Calculations on PbKCsF6 (space group P3m1, #156) (-3% biaxial strain in the (0001) plane, other dimensions held) with GLLB-SC yield a calculated minimum vertical band gap of 6.317 eV. Calculations on TaPb2ScO6 (space group Amm2, #38) with LAK yield a calculated minimum vertical band gap of 3.546 eV. Calculations on CsFrAt2 (space group P4/mmm, #123) (+1.6% biaxial strain in the (001) plane, other dimensions held) with SCAN0 yield a calculated minimum vertical band gap of 4.425 eV. Calculations on HgNa2SiS4 (space group I-42m, #121) (on the lattice of Ag2HgSiS4) with HSE yield a calculated minimum vertical band gap of 2.851 eV. With CAM-B3LYP, we obtain for AuRb3KICl2 (space group Pm, #6) a calculated minimum vertical band gap of 6.374 eV. Calculations on K3SbSe3 (space group R3m, #160) (on the lattice of K3SbTe3) with HSE yield a calculated minimum vertical band gap of 3.001 eV. Calculations on In2SnCl2Br2 (space group C2/m) with M08-HX yield a calculated minimum vertical band gap of 4.147 eV. Calculations on Be2Cd2SSe3 (space group P3m1, #156) with GGA-PBEsol yield a calculated minimum vertical band gap of 1.105 eV. Calculations on InScAg2S4 (space group I-4, #82) with vdW-DF-C09 yield a calculated minimum vertical band gap of 1.663 eV. Calculations on YHBrI (space group P63mc, #186) with LDA yield a calculated minimum vertical band gap of 3.180 eV. Calculations on Ca4As2HBr (space group R-3m, #166) with HSEsol yield a calculated minimum vertical band gap of 2.380 eV. Calculations on chalcopyrite MgGeAs2 with HISS yield a calculated minimum vertical band gap of 2.003 eV. With evGW0@r2SCAN, we obtain for V2MgO6 (space group C2/m, #12) (-3.6% uniaxial strain along [100]) (remark: doubtful: a label or description may not fit the structure that was computed) a calculated minimum vertical band gap of 5.499 eV. Calculations on In4SrBaS4Se4 (space group C222, #21) (at 4 GPa) with HSE12 yield a calculated minimum vertical band gap of 3.461 eV. Calculations on Mg4Rb2KCsP4 (space group I4mm, #107) with evGW@r2SCAN yield a calculated minimum vertical band gap of 2.986 eV. With HSE, we obtain for AlAgSiS4 (space group I-4, #82) (+0.5% biaxial strain in the (001) plane) a calculated minimum vertical band gap of 4.275 eV. Calculations on Al4As3Bi (space group Amm2, #38) (on the lattice of Ga4As3Bi) with vdW-DF-cx yield a calculated minimum vertical band gap of 0.204 eV. Calculations on Fr4AgBr3 (space group Cmmm) with HSE yield a calculated minimum vertical band gap of 2.620 eV. With PBEsol+D3(BJ), we obtain for CsLi2I3 (space group P-4m2, #115) (at 4 GPa) a calculated minimum vertical band gap of 3.864 eV. Calculations on zinc blende BeS with M06-SX yield a calculated minimum vertical band gap of 7.154 eV. Calculations on Cd3SrO4 (space group Pm-3m, #221) with HSE yield a calculated minimum vertical band gap of 1.685 eV. Calculations on In2Ga3As2Sb3 (space group R3m) (+0.5% biaxial strain in the (10-10) plane) with r2SCAN0 yield a calculated minimum vertical band gap of 0.462 eV, a strain energy per atom of 0.686 meV atom⁻¹ and a ⟨σ_∥⟩ (tension positive) of 0.733 GPa. Calculations on TiK2Br4Cl2 (space group I4/mmm, #139) with mTASK yield a calculated minimum vertical band gap of 2.521 eV. With rMS-RPBEl, we obtain for TlMgSbCl6 (space group P312, #149) a calculated minimum vertical band gap of 3.493 eV.